DFT results

formula, case, method, remark, change in adsorption energy relative to the clean surface (positive = weaker binding) [eV]
NO adsorbed on Ru(0001) precovered with 2.5 acac per nm², "1.59 nm² cell, acac: acetylacetonate", rev-vdW-DF2, this method missed its lab check on clean surfaces; the clean surface's cell may differ in width, 0.04
MoI4 on Si-terminated Mo3Si(110) with 14.8 H atoms per nm² preadsorbed, 1.35 nm² cell, RPBE//rev-vdW-DF2, "the same calculation in rev-vdW-DF2 missed its lab check on clean surfaces; the layer rearranges into a higher form than its reference, and a lower one may exist; an adsorbed state may be short-lived; it may split as it lands", 0.95